Calculated properties

Formula & Space group & Case & Functional & Result \\
\hline
Mo₃ReSe₄Te₄ & Pm, no. 6 & uniaxial [010] strain of +1% & SCAN & electronic DOS in a window of about ±0.4 eV centered on the Fermi energy 0.287 states/eV per atom \\
RbMgAs & P4/nmm & - & LDA & theoretical smallest direct gap 1.216 eV \\